Simulation summary

wurtzite Al0.75Sc0.25N with 8.33% of the anions replaced by As, σ = 0, single SQS configuration, Al36Sc12N44As4 / DFT (PBEsol) (remark: the same calculation in r2SCAN+rVV10 missed its lab check) / basal-plane high-frequency permittivity ε∞,11, 3 ∥ c: 6.03 / extraordinary component of the high-frequency dielectric tensor, E ∥ c: 6.63
amorphous InGaZnO4, In atom (bonded to 6 O; to 5 O without the defect; 3.73 Å from the defect) at interstitial H (charge +1; as a hydroxyl; nearest metals Ga at 2.4 Å, Zn at 2.4 Å, Zn at 2.5 Å, Zn at 2.8 Å and Ga at 2.9 Å) / LAK on r²SCAN geometries (remark: such values missed their lab check, which had only other elements; a learned potential made the glass) / ¹¹⁵In NMR quadrupolar coupling parameter C_Q: 315 MHz
SnCl2⁻ formation by electron attachment to gas-phase SnFCl2 with loss of a neutral fluorine atom / r²SCAN-D4//ωB97X-D3(BJ) (remark: not checked against measurements) / thermodynamic threshold energy at 0 K: 1.40 eV
NH2/NH-terminated amorphous Si3N4 (4.3 NH2/nm², 4.3 NH/nm²), tris(dimethylamino)(methyl)silane adsorbed, in-plane cell area 1.16 nm² / transition-state theory on HSE06-D3(BJ)//r²SCAN+rVV10 (remark: not checked against measurements; one patch of a glass that a learned potential made; the slab has a lower form) / Arrhenius E_des for intact molecular desorption at 250 °C: 0.77 eV / base-10 logarithm of the rate constant for desorption of the intact molecule in s⁻¹ at 150 °C: 9.2 / base-10 logarithm of the rate constant for desorption of the intact molecule in s⁻¹ at 250 °C: 11.0 / base-10 logarithm of the rate constant for desorption of the intact molecule in s⁻¹ at 350 °C: 12.2 / base-10 logarithm of the rate constant for desorption of the intact molecule in s⁻¹ at 450 °C: 13.0
H-terminated Si(110) except at the reaction site, reaction B(CH3)3(g) → B(CH3)2* + CH3* (dissociative adsorption) at two bonded surface atoms (bare Si and bare Si), in-plane supercell area 1.25 nm² / r²SCAN+rVV10 (remark: not checked against measurements) / ΔE_ads before reaction (negative if bound): -0.33 eV / E(product) − E(separated reactants): -1.97 eV
Pt(MeCp)Me3 adsorbed on Ru(0001), with a quarter layer of O in hcp hollows (2×2), non-dissociative adsorption, θ = 0.99 nm⁻² / rev-vdW-DF2 (remark: not checked against measurements; partly dissociated, with a bond stretched by over 18%) / binding energy to the surface (negative if bound): -1.08 eV
Dy-doped rocksalt GaN with 33.3% of the cation sites substituted, σ = 0, single SQS configuration, Ga32Dy16N48 / HSE06 on r²SCAN+rVV10 geometries (remark: this method missed its lab check; 4f levels left out) / theoretical electronic band gap (counting any defect levels): 2.3 eV
initially bare α-quartz SiO2(0001), closed by siloxane bridges, after adsorbing 1.4 HCl per nm², 1.44 nm² cell / r²SCAN+rVV10 (remark: a rebuilt layer, which a real surface needn't reach) / E_HOMO of the slab's top half (vs. vacuum level): -8.37 eV / lowest empty level of the top half of the slab, measured from vacuum: -2.07 eV
clean molybdenum (110) surface, ordered monolayer of the carboxylic acid C13H23F3O2 (R-COOH → RCOO* + ½ H2, R = 12,12,12-trifluorododecyl) / BEEF-vdW on rev-vdW-DF2 geometries (remark: not checked against measurements; a small difference, which magnifies errors; at one density or more, a carboxylate has bent over, and binds through its carbon too) / incremental reaction energy per added molecule (3.58 → 4.09 nm⁻², negative if exothermic): -1.6 eV / incremental reaction energy per added molecule (4.09 → 4.77 nm⁻², negative if exothermic): -1.8 eV
B sitting interstitially at the (211) twin boundary in WSi2 (C11b structure), solute coverage of one atom per 0.85 nm² / r2SCAN meta-GGA (remark: not checked against measurements) / Rice-Wang change in cleavage work per impurity atom (negative when embrittling), impurity at its minimum-energy site on either cleaved surface: -1.05 eV / areal change in separation energy caused by the solute, for the most favorable site on either fracture surface: -0.20 J/m2 / fracture-surface segregation energy, lowest over the sites of both surfaces, relative to interstitial solute in bulk WSi2 (negative = attractive): -3.16 eV
the reaction RhCl(PF3)2(g) → Rh(s) + 2 PF3(g) + 1/2 Cl2(g) / CCSD(T) with measured sublimation enthalpies / heat of reaction at 298 K (ΔH): 0.67 eV
aqueous species Cr(C2H4O7P2)(H2O)4⁻, octahedral, quartet, ligand bound by 2 phosphoryl O, protonated at alcohol O; ligand, in any protonation state: 1-hydroxyethane-1,1-diphosphonate / ωB97M-V/SMD//B3LYP-D4 with no outer waters / Wiberg bond order from Cr to the ligand's phosphoryl O: 0.53 / WBI_min(Cr–OH2): 0.27 / maximum chromium–water bond order (Wiberg): 0.35
gaseous tris(diethylamido)aluminium (Al(NEt2)3), N atom (bonded to 2 C and Al; one of 3 alike), gas phase, single molecule / HSE06 ΔSCF on r²SCAN+rVV10 geometries (remark: its lab check passed, but lacked some of these elements) / binding energy Eb of the nitrogen 1s level with respect to the vacuum level on a scale anchored to one measured peak: 403.05 eV / EB(N 1s) − EB(N 1s of N bonded to 3 H in gas-phase NH3): -2.47 eV
clean (001)-oriented C54 TiSi2 surface, surface Si atom (bonded to 4 Ti, and to Ta of the adsorbate; 0.1 Å above the adsorbate-free surface's top heavy atom) beside reacted Ta(NMe2)5 (split into C8H24N4Ta (on Si and Ti) and C2H6N (on Ti)), coverage 0.64 × 10¹⁴ cm⁻² / RPBE ΔSCF on r²SCAN+rVV10 geometries (remark: its lab check passed, but had no case like this; the thin slab distorts; the surface is metastable, as it has a lower form; other products may be lower) / EB(Si 2p3/2) (EF = 0, calibrated to one experimental line): 99.15 eV / Si 2p3/2 BE shift from the substrate signal: 0.07 eV
Cl2 on the chlorinated (-111) surface of monoclinic HfO2, carrying 2.3 terminal and 6.9 bridging Cl per nm², non-dissociative adsorption, θ = 0.76 nm⁻² / HSE06-D3//r²SCAN+rVV10 (remark: not checked against measurements) / binding energy to the surface (negative if bound): -0.34 eV
gas-phase dipolar dissociation e⁻ + Ni(CO)4 → Ni(CO)3⁻ + CO⁺ + e⁻ / PBE0-D3(BJ)//ωB97X-D3(BJ) (remark: not checked against measurements) / thermodynamic threshold energy at 0 K: 13.91 eV
Al-doped, O-deficient anatase TiO2 (2 Al_Ti + 1 V_O in 8 f.u.), (001) film, biaxial strain ε = -2%, minimum-energy configuration among those sampled, P1 / DD-PBE0 on r²SCAN+rVV10 geometries (remark: not checked against measurements; the anatase cell is partly reconstructed; functionals give different forms of the anatase cell) / theoretical electronic band gap: 4.3 eV
isolated Fe⁰–Lu⁰ atom pair, lowest-energy electronic solution found, classical scattering integral over the repulsive part of the pair potential, Fe impact on Lu at rest, energy as E_lab / scalar-relativistic r²SCAN (remark: not checked against measurements) / nuclear stopping cross-section Sn(E) at E = 132 eV: 182 eV Å² / nuclear stopping cross-section Sn(E) at E = 396 eV: 364 eV Å² / nuclear stopping cross-section Sn(E) at E = 1319 eV: 721 eV Å² / nuclear stopping cross-section Sn(E) at E = 3958 eV: 1200 eV Å²
isolated Br⁰–I⁰ atom pair, state: lowest found, energy reference: free atoms / scalar-relativistic r²SCAN (remark: not checked against measurements) / interaction energy at a separation of 0.3 Å: 10862.9 eV / interaction energy at a separation of 0.35 Å: 7414.1 eV / interaction energy at a separation of 0.4 Å: 5160.7 eV / interaction energy at a separation of 0.45 Å: 3647.2 eV / interaction energy at a separation of 0.5 Å: 2666.5 eV / interaction energy at a separation of 0.6 Å: 1534.8 eV
CHCCHCHCHC adsorbed at the (011) face of IrSi with Si termination (axis convention b < a < c) / optB88-vdW//rev-vdW-DF2 (remark: the same calculation in rev-vdW-DF2 missed its lab check) / ΔE_form (ref. CH4(g) and H2(g)): 7.80 eV
bare Cu(111), reaction Co(CO)3(NO) → O* + C3CoNO3*, 0.88 nm² cell / r²SCAN+rVV10 / dTS(N–O) of the bond cleaved in the reaction: 1.80 Å / lower bound on the imaginary frequency along the reaction coordinate at the transition state: 423 cm^-1
amorphous InGaZnO_x (In/Ga/Zn molar ratio 1/2/1), Zn atom (bonded to 5 O; 3.92 Å from the defect) at interstitial H (charge +1; as a hydroxyl; nearest metals Zn at 2.4 Å, Ga at 2.4 Å, In at 2.4 Å, Ga at 2.8 Å and In at 2.8 Å) / r2SCAN meta-GGA (remark: not checked against measurements; a learned potential made the glass; without the cell's charged background, about 0.2 eV higher per unit of positive charge; with the core hole its sign may differ) / Zn 1s binding energy shift in the initial-state approximation, relative to the Zn mean in the pristine film: -0.26 eV / defect-induced initial-state shift in the Zn 1s binding energy of the same atom: -0.04 eV
gas-phase reaction NbBr4 → NbBr3 + Br / a collision-limit estimate on PBE0-D3(BJ) with Lindemann falloff (remark: not checked against measurements) / log₁₀ kub (s⁻¹), upper bound at T = 300 °C and p(N2) = 100 Pa: -14.5
layered hexagonal Ga0.75Sc0.25N alloyed with La (4.17% of the cation sublattice), flat layers imposed, σ = 0, single SQS configuration, Ga34Sc12La2N48 / HSE06 on r²SCAN+rVV10 geometries (remark: not checked against measurements) / VBM relative to wurtzite, aligned at the anions: 0.70 eV / CBM offset from the wurtzite phase with alignment at the anions: -0.19 eV
isolated Mn⁰–Tc⁰ atom pair, state: lowest found, energy reference: free atoms / scalar-relativistic PBE0 (remark: not checked against measurements) / interaction energy at a separation of 1.2 Å: 32.19 eV / interaction energy at a separation of 1.3 Å: 17.47 eV / interaction energy at a separation of 1.4 Å: 9.057 eV / interaction energy at a separation of 1.5 Å: 4.521 eV / interaction energy at a separation of 1.6 Å: 2.297 eV / interaction energy at a separation of 1.8 Å: 0.793 eV
polar orthorhombic (Pca21) HfO2 with La on 6.25% of the cation sites and compensating vacancies on 1.56% of the O sites, (001) film at -3% biaxial strain, one quasi-random Hf30La2O63 cell, single domain, axis 1 the long one and 3 along the polarization as counted from fluorite / DFT-LDA (remark: not checked against measurements; functionals disagree widely) / out-of-plane d33,f of a substrate-clamped film: -1.24 pm/V
Y_Al substitutional defect at the 180° DW on (11-20) in wz-AlN, armchair-type inversion boundary, defect charge 0, wall area per defect 107 Å² / LDA on r²SCAN+rVV10 geometries (remark: not checked against measurements) / binding energy of the defect to the domain wall, positive for attraction: 0.040 eV / absolute value of the defect energy difference between the two domains: 0.000 eV
silicon interstitial embedded in the layer of an unsupported 2H-WS2 monolayer / HSE06 hybrid DFT (remark: the same atoms are lower as another defect; not checked against measurements) / formation energy when neutral (from diamond-structure Si): 5.17 eV
4H-SiC(000-1) with single-bilayer steps and hydrogen passivation everywhere but the reaction site, reaction SiH3* + H* → SiH2* + H2(g) (elimination from an adsorbed fragment; the group's H leaves with the other site's H, and its Si atom bonds to that site) at an atom of a step's edge and a top atom bonded to it (Si-SiH3 and C-H), in-plane supercell area 2.62 nm² / r²SCAN+rVV10 / zero-point energy correction to the activation energy: -0.14 eV / zero-point vibrational energy (ZPVE) correction to the reaction energy for forming the separated products: -0.22 eV
gaseous tris(acetylacetonato)indium (In(acac)3), O atom (bonded to C and In; one of 6 alike), gas phase, single molecule / r²SCAN on r²SCAN+rVV10 geometries / atoms-in-molecules (AIM) charge on O in the ground state: -1.22 e / q_Bader(O) with the core hole (hole charge included): -0.72 e
isolated Nb⁰–W⁰ atom pair, state: lowest found, energy reference: free atoms / scalar-relativistic LDA (remark: not checked against measurements; lacks spin-orbit coupling, which matters here) / interaction energy at a separation of 1.8 Å: -5.210 eV / interaction energy at a separation of 2 Å: -6.784 eV
F_i point defect near the interface of a-HfO2 on a-InGa3Zn2O8, in amorphous HfO2, 0.1 Å from interface 1, coordinated by 1 Hf and 1 Zn in charge state +1 and by 2 Hf and 1 Zn in charge state -1 / HSE06 hybrid DFT (remark: one site in one model; this method missed its lab check) / effective electron correlation energy, U_eff, of the defect in charge state 0: 0.02 eV